[r2SCAN+rVV10] amorphous SiO2 with 4.1 F per nm², reaction MoCl5 → MoCl4* + Cl* (opening one of the surface's Si-O bonds), 1.45 nm² cell (remark: this method missed its lab check on barriers; one patch of a glass that a learned potential made; the slab has a lower form): activation barrier (from the adsorbed state) = 1.26 eV, transition-state energy (relative to the separated reactants) = 0.58 eV
[RPBE//r2SCAN+rVV10] clean Si(001)-(2×1) apart from the reaction site, reaction SiH2CH3* → SiH2* + CH3* (decomposition of an adsorbed fragment; the group's CH3 moves to a surface Si atom that is bonded to its site, and its Si atom bonds to a surface Si atom that is bonded to its site) at neighbouring atoms of two dimers in one row (Si-SiH2CH3 and Si-H), lateral cell area of 2.36 nm² (remark: r2SCAN+rVV10 missed its lab check on barriers; a bare dimer is flat rather than buckled in some state): activation barrier = 1.17 eV, reverse barrier = 1.05 eV